Formula; Space group; Case; Functional; Result
PuB₂C; R3̄m, No. 166; (101̄0) plane strained biaxially by +4.5%, remaining dimensions unchanged; PBEsol; "mean distance to the nearest neighbour 1.762 Å; shortest distance from B to its first shell of neighbours 1.496 Å; longest distance from B to its first shell of neighbours 1.524 Å"
TiRuNi₃Co₃; Amm2, No. 38; in the unit cell of TiRuNi₃Al₃; PBEsol; "mean distance to the nearest neighbour 2.477 Å; mean distance from the Co site to its 14 nearest neighbours 2.697 Å"
Mg₂HgS₂Te; I4̄m2, No. 119; in the unit cell of Cd₂HgS₂Te; PBEsol; "mean distance to the nearest neighbour 2.576 Å; mean distance from the Mg site to its 4 nearest neighbours 2.650 Å"
BiIn₂YTe₆; Cm, No. 8; in the unit cell of BiIn₂SbTe₆; r2SCAN+D3(BJ); "mean distance to the nearest neighbour 2.941 Å; mean distance from the Y site to its 6 nearest neighbours 3.072 Å"
uranium trisilicide; Pm3̄m, No. 221; (001) plane strained biaxially by +1.5%, remaining dimensions unchanged; r²SCAN; "mean distance to the nearest neighbour 2.855 Å; shortest distance from U to its first shell of neighbours 2.855 Å; longest distance from U to its first shell of neighbours 2.876 Å"
manganese telluride; P4/nmm, No. 129; in the unit cell of CoTe; rVV10; "mean distance to the nearest neighbour 2.575 Å; mean distance from the Mn site to its 8 nearest neighbours 2.624 Å"
U3Si; I4/mcm; +2.4% biaxial strain in the (100) plane, other dimensions held; r²SCAN; "mean distance to the nearest neighbour 2.901 Å; shortest distance from U to its first shell of neighbours 2.876 Å; longest distance from U to its first shell of neighbours 3.240 Å"
wurtzite cadmium sulfide; -; +3% [0001]/[112̄0] shear strain; HSE06; "mean distance to the nearest neighbour 2.547 Å; shortest distance from Cd to its first shell of neighbours 2.547 Å; longest distance from Cd to its first shell of neighbours 2.556 Å"
TiPd; P4/nmm, No. 129; in the unit cell of TiAg; PBEsol; "mean distance to the nearest neighbour 2.750 Å; mean distance from the Pd site to its 12 nearest neighbours 2.881 Å"
MnIn₂S₂Se₂; C2, No. 5; collinear up-up-down state; PBEsol; mean distance to the nearest neighbour 2.442 Å
magnesium iron hydride; Fm3̄m, No. 225; +6.75% [110]/[001] shear strain; r²SCAN; "mean distance to the nearest neighbour 1.687 Å; shortest distance from Mg to its first shell of neighbours 2.182 Å; longest distance from Mg to its first shell of neighbours 2.316 Å"
Sr₄AuCu₃; Pmm2, No. 25; in the unit cell of Ca₄AuCu₃; r²SCAN; "mean distance to the nearest neighbour 2.797 Å; mean distance from the Sr site to its 7 nearest neighbours 3.105 Å"